a thermal average over PBEsol's bands (fitted to HSE06's) run on Be2Si2AsP3 (C2) finished: n-type conductivity effective mass = 0.38 m₀
a thermal average over PBEsol's bands (fitted to HSE06's) run on Ag2SiS3 (Cc) finished: n-type conductivity effective mass = 0.25 m₀
a thermal average over PBEsol's bands (fitted to HSE06's, with spin-orbit coupling) run on ZnBeSi2As4 (I-4) finished: n-type conductivity effective mass = 0.35 m₀
a thermal average over PBEsol's bands (fitted to HSE06's) run on CsRb(SH)2 (I4/m) finished: n-type conductivity effective mass = 0.40 m₀